Cu2CdGeTe4 (Ama2) / SevenNet-l3i5 (machine-learned potential) / arithmetic mean of the Voigt and Reuss shear moduli: 15.62 GPa / aggregate Young's modulus Y (VRH): 41.96 GPa / isotropic Poisson ratio (VRH): 0.343 / polycrystalline longitudinal sound velocity: 3.358 km/s / v_t (polycrystal): 1.642 km/s / θ_D^el: 177.8 K